Simulation summary

NaU2O2Br6 (space group Immm, orthorhombic) was studied in HSE06, where its theoretical energy band gap of an isolated layer equals 1.29 eV. Within HSE06, TiOBr (space group Pmmn, orthorhombic) is found to have a theoretical energy band gap of an isolated layer of 2.24 eV.